Calculated properties

We ran transition-state theory on r²SCAN+rVV10 on RuO4 adsorbed on a full inhibitor layer of octylphosphonic acid (bound by OctPO3H2 → PC8H18O3* + ½ H2; 5.0 per nm²) on pristine TiN(100) (1.78 nm² cell) (remark: not checked against measurements; its electronic state is in doubt; with estimated vibrations) and found that its Arrhenius desorption activation energy of the intact molecule at 250 °C is 5.16 eV, its log10(A_des / s⁻¹) for molecular desorption at 250 °C is 17.8, its log10 of the rate constant for non-dissociative desorption in s⁻¹ at 150 °C is -43.7, its log10 of the rate constant for non-dissociative desorption in s⁻¹ at 250 °C is -32.0 and its log10 of the rate constant for non-dissociative desorption in s⁻¹ at 350 °C is -24.0.
When the reaction O-H* + SiMe2(nOct)(NMe2) → O-SiMe2(nOct)* + HNMe2 (SiMe2(nOct)(NMe2) = (dimethylamino)dimethyl(octyl)silane) on amorphous HfO2 with 6.7×10¹⁴ OH/cm² (2.39 nm² cell, gas at 10 Pa) is calculated with transition-state theory on r²SCAN+rVV10 (remark: this method missed its lab check on sticking probabilities; a lower path may exist; includes a rearrangement of the surface; one patch of a glass that a learned potential made), the Arrhenius activation energy of the surface reaction starting from the adsorbed state at 250 °C is 1.55 eV, the log10 of the prefactor of the reaction from the adsorbed state in s⁻¹ at 250 °C is 10.1 and the log10 of the rate constant from the adsorbed state in s⁻¹ at 250 °C is -4.9.
When hydridodimethylaluminium adsorbed on a full inhibitor layer of (dimethylamino)trimethylsilane (bound by SiMe3(NMe2) + H* → SiC3H9* + C2H7N; 0.7 per nm²) on methylated a-SiO2 slab modeling SiOCH, bearing 2.8 Si-CH3 groups and 1.4 OH groups per nm² (1.45 nm² cell) is calculated with r²SCAN+rVV10 (remark: one patch of a glass that a learned potential made; the slab may have a lower form), the shortest distance from the molecule's Al to the surface's O is 2.06 Å, the elevation of the precursor's Al above the highest non-hydrogen atom of the undisturbed layer is -1.4 Å and the net QTAIM (Bader) charge of the adsorbed species is 0.03 e.
When the reaction Si(OH)(OtBu)3 → C12H27O4Si* + H* (by O-H scission; Si(OH)(OtBu)3 = tris(tert-butoxy)(hydroxy)silane) at a full inhibitor layer of butanethiol (bound by BuSH → C4H9S* + ½ H2; 5.7 per nm²), less one molecule per cell, on pristine Ru(0001) (1.57 nm² cell, gas at 10 Pa) is calculated with transition-state theory on rev-vdW-DF2//r²SCAN+rVV10 (remark: not checked against measurements; a structure isn't fully relaxed; a surface atom is drawn up, over an unknown barrier; from a constrained structure, not a true saddle; the inhibitors move aside, over an unknown barrier; with estimated vibrations), the Arrhenius activation energy of the surface reaction starting from the adsorbed state at 250 °C is 6.22 eV, the log10 of the rate constant from the adsorbed state in s⁻¹ at 250 °C is -46.5 and the log10 of the reaction probability at 250 °C is -60.9.
When the reaction [C7H5O2]* + HfCl4 → Cl* + [C7H5O2]HfCl3* at a full inhibitor layer of benzoic acid (bound by PhCOOH → C7H5O2* + ½ H2; 5.4 per nm²), less one molecule per cell, on pristine Cu(111) (1.48 nm² cell) is calculated with r²SCAN+rVV10, the Hf–O distance between the reacting atoms in the transition state is 2.11 Å, the Hf–Cl distance between the reacting atoms in the transition state is 2.93 Å and the Cl–Cu distance between the reacting atoms in the transition state is 3.30 Å.